Calculated properties

formula, case, theory, remark, result
B2H6 adsorbed on Cl-terminated Ge(100)-(2×1) with one Cl per dimer atom, "intact molecule, surface coverage 0.78 nm^-2", r²SCAN+rVV10, -, energy cost of deforming the surface to its adsorbed geometry 0.00 eV; E_def(adsorbate) 0.00 eV; E_int between the deformed adsorbate and surface -0.19 eV; non-local dispersion part of the adsorption energy -0.12 eV
CH4 on 1 ML H-capped Si(110) (one H atop each top Si), "intact molecule, surface coverage 0.80 nm^-2", r²SCAN+rVV10, -, energy cost of deforming the surface to its adsorbed geometry 0.00 eV; E_def(adsorbate) 0.00 eV; E_int between the deformed adsorbate and surface -0.10 eV; non-local dispersion part of the adsorption energy -0.07 eV; ΔZPE_ads 0.02 eV; ω_max of the adsorbate (harmonic) 3145 cm⁻¹
"HNMe2 adsorbed on bare CoSi2(111), ending in a Si-Co-Si trilayer", "intact molecule, surface coverage 0.91 nm^-2", r²SCAN+rVV10, -, energy cost of deforming the surface to its adsorbed geometry 0.06 eV; E_def(adsorbate) 0.07 eV; E_int between the deformed adsorbate and surface -1.66 eV; non-local dispersion part of the adsorption energy -0.32 eV
AlEt3 adsorbed on bare monoclinic ZrO2(-111), "intact molecule, surface coverage 0.75 nm^-2", r²SCAN+rVV10, -, energy cost of deforming the surface to its adsorbed geometry 0.50 eV; E_def(adsorbate) 0.90 eV; E_int between the deformed adsorbate and surface -4.02 eV; non-local dispersion part of the adsorption energy -0.68 eV
"Si2H6 on O-precovered W(110) (half monolayer, threefold hollows, 2×1 periodicity)", "intact molecule, surface coverage 0.88 nm^-2", r²SCAN+rVV10, "at best metastable, as a reacted form is lower in r2SCAN+rVV10", energy cost of deforming the surface to its adsorbed geometry 0.11 eV; E_def(adsorbate) 0.12 eV; E_int between the deformed adsorbate and surface -0.82 eV; non-local dispersion part of the adsorption energy -0.36 eV
"Cl2 adsorbed on fluorinated wurtzite ZnO(10-10), with 11.9 F per nm²", "coverage 0.75 per nm², intact", r²SCAN+rVV10, "the surface is metastable, as it has a lower form", energy cost of deforming the surface to its adsorbed geometry 0.09 eV; E_def(adsorbate) 0.00 eV; E_int between the deformed adsorbate and surface -0.54 eV; non-local dispersion part of the adsorption energy -0.24 eV; ΔZPE_ads 0.03 eV; ω_max of the adsorbate (harmonic) 530 cm⁻¹
EtCpH adsorbed on α-cristobalite SiO2(101) with 4.9 single silanols per nm², "coverage 0.61 per nm², intact", r²SCAN+rVV10, -, energy cost of deforming the surface to its adsorbed geometry 0.13 eV; E_def(adsorbate) 0.01 eV; E_int between the deformed adsorbate and surface -0.87 eV; non-local dispersion part of the adsorption energy -0.32 eV
"tricarbonyl(1,3-cyclohexadiene)ruthenium adsorbed on amorphous HfO2 with 6.7 OH per nm²", "intact molecule, surface coverage 0.84 nm^-2", r²SCAN+rVV10, "one small patch, and a learned potential made the glass", energy cost of deforming the surface to its adsorbed geometry 0.03 eV; E_def(adsorbate) 0.03 eV; E_int between the deformed adsorbate and surface -1.11 eV; non-local dispersion part of the adsorption energy -0.71 eV
"acetic acid adsorbed on TiN(111), with a full layer of NH in the places of the next N", "coverage 1.08 per nm², intact", r²SCAN+rVV10, an idealized termination, energy cost of deforming the surface to its adsorbed geometry 0.14 eV; E_def(adsorbate) 0.04 eV; E_int between the deformed adsorbate and surface -0.75 eV; non-local dispersion part of the adsorption energy -0.21 eV
atomic Cl adsorbed on bare amorphous Al2O3, coverage 0.90 per nm², r²SCAN+rVV10, "one small patch, and a learned potential made the glass", energy cost of deforming the surface to its adsorbed geometry 0.87 eV; E_int between the deformed adsorbate and surface -2.68 eV; non-local dispersion part of the adsorption energy -0.08 eV; ΔZPE_ads 0.03 eV; ω_max of the adsorbate (harmonic) 424 cm⁻¹
Si2H6 on the (0001) face of β-Si3N4 with surface densities of 6.0 nm⁻² F and 6.0 nm⁻² NH, "intact molecule, surface coverage 0.67 nm^-2", r²SCAN+rVV10, -, energy cost of deforming the surface to its adsorbed geometry 0.00 eV; E_def(adsorbate) 0.00 eV; E_int between the deformed adsorbate and surface -0.36 eV; non-local dispersion part of the adsorption energy -0.24 eV
"NO/β-Ga2O3(010) adsorption system, bare surface", "intact molecule, surface coverage 0.73 nm^-2", r²SCAN+rVV10, "the surface is metastable, as it has a lower form; a bond of the surface opens", energy cost of deforming the surface to its adsorbed geometry 4.15 eV; E_def(adsorbate) 2.14 eV; E_int between the deformed adsorbate and surface -7.21 eV; non-local dispersion part of the adsorption energy -0.16 eV; ΔZPE_ads 0.09 eV; ω_max of the adsorbate (harmonic) 1204 cm⁻¹
"HfCp2Cl2 adsorbed on Ru(0001), with a quarter layer of O in hcp hollows (2×2)", "intact molecule, surface coverage 0.99 nm^-2", r²SCAN+rVV10, -, energy cost of deforming the surface to its adsorbed geometry 0.28 eV; E_def(adsorbate) 1.62 eV; E_int between the deformed adsorbate and surface -4.27 eV; non-local dispersion part of the adsorption energy -1.10 eV
"atomic H adsorbed on GaN(0001), with three F for every four top Ga atoms", surface concentration 0.95E14 cm-2, r²SCAN+rVV10, "distant slab atoms move, so it may depend on the cell's size; the slab has an unscreened polarization field; a bond of the surface opens", energy cost of deforming the surface to its adsorbed geometry 1.90 eV; E_int between the deformed adsorbate and surface -3.64 eV; non-local dispersion part of the adsorption energy -0.03 eV; ΔZPE_ads 0.32 eV; ω_max of the adsorbate (harmonic) 3231 cm⁻¹
"H2 adsorbed on AlN(0001), with NH2 on three in four of the top Al atoms and NH3 on the rest", "coverage 1.00 per nm², intact", r²SCAN+rVV10, the slab has an unscreened polarization field, energy cost of deforming the surface to its adsorbed geometry 0.00 eV; E_def(adsorbate) 0.00 eV; E_int between the deformed adsorbate and surface -0.06 eV; non-local dispersion part of the adsorption energy -0.03 eV; ΔZPE_ads 0.05 eV; ω_max of the adsorbate (harmonic) 4365 cm⁻¹
Ti(NMe2)4 adsorbed on bare amorphous InGaZnO4, "intact molecule, surface coverage 0.86 nm^-2", r²SCAN+rVV10, "one small patch, and a learned potential made the glass; at best metastable, as a reacted form is lower in r2SCAN+rVV10", energy cost of deforming the surface to its adsorbed geometry 1.30 eV; E_def(adsorbate) 2.10 eV; E_int between the deformed adsorbate and surface -6.88 eV; non-local dispersion part of the adsorption energy -0.94 eV
"SiH3(NMe2) adsorbed on fluorinated anatase TiO2(101), with 5.2 terminal F and 5.2 bridging F per nm²", "intact molecule, surface coverage 0.86 nm^-2", r²SCAN+rVV10, "the gap nearly closes, so it's sensitive to the cell and method", energy cost of deforming the surface to its adsorbed geometry 0.13 eV; E_def(adsorbate) 0.07 eV; E_int between the deformed adsorbate and surface -0.83 eV; non-local dispersion part of the adsorption energy -0.29 eV
adsorbed NF3 on bare Cu(111), "intact molecule, surface coverage 1.14 nm^-2", r²SCAN+rVV10, "at best metastable, as a reacted form is lower in r2SCAN+rVV10", energy cost of deforming the surface to its adsorbed geometry 0.01 eV; E_def(adsorbate) 0.00 eV; E_int between the deformed adsorbate and surface -0.23 eV; non-local dispersion part of the adsorption energy -0.20 eV; ΔZPE_ads 0.01 eV; ω_max of the adsorbate (harmonic) 994 cm⁻¹
CO adsorbed on bare InP(110), "coverage 0.68 per nm², intact", r²SCAN+rVV10, -, energy cost of deforming the surface to its adsorbed geometry 0.02 eV; E_def(adsorbate) 0.00 eV; E_int between the deformed adsorbate and surface -0.42 eV; non-local dispersion part of the adsorption energy -0.10 eV; ΔZPE_ads 0.04 eV; ω_max of the adsorbate (harmonic) 2209 cm⁻¹
Cr(CO)6 on an initially clean (110) surface of NiAl, "intact molecule, surface coverage 1.08 nm^-2", r²SCAN+rVV10, "at best metastable, as a reacted form is lower in r2SCAN+rVV10", energy cost of deforming the surface to its adsorbed geometry 0.50 eV; E_def(adsorbate) 2.86 eV; E_int between the deformed adsorbate and surface -3.88 eV; non-local dispersion part of the adsorption energy -0.72 eV
adsorbed WOCl4 on bare Ir(111), "intact molecule, surface coverage 0.98 nm^-2", r²SCAN+rVV10, "partly dissociated, with a bond stretched by over 18%; at best metastable, as a reacted form is lower in r2SCAN+rVV10", energy cost of deforming the surface to its adsorbed geometry 0.33 eV; E_def(adsorbate) 4.29 eV; E_int between the deformed adsorbate and surface -7.55 eV; non-local dispersion part of the adsorption energy -0.94 eV; ΔZPE_ads 0.01 eV; ω_max of the adsorbate (harmonic) 794 cm⁻¹
MoOCl4 on 4H-polytype SiC(0001) whose top Si atoms each carry one OH, "intact molecule, surface coverage 1.02 nm^-2", r²SCAN+rVV10, "the gap nearly closes, so it's sensitive to the cell and method; an idealized termination", energy cost of deforming the surface to its adsorbed geometry 0.02 eV; E_def(adsorbate) 0.00 eV; E_int between the deformed adsorbate and surface -0.60 eV; non-local dispersion part of the adsorption energy -0.38 eV; ΔZPE_ads 0.01 eV; ω_max of the adsorbate (harmonic) 1058 cm⁻¹
clean C54-TiSi2(001) with adsorbed WF6, "intact molecule, surface coverage 0.64 nm^-2", r²SCAN+rVV10, "the thin slab distorts; the surface is metastable, as it has a lower form; at best metastable, as a reacted form is lower in r2SCAN+rVV10", energy cost of deforming the surface to its adsorbed geometry 0.70 eV; E_def(adsorbate) 6.11 eV; E_int between the deformed adsorbate and surface -9.96 eV; non-local dispersion part of the adsorption energy -0.46 eV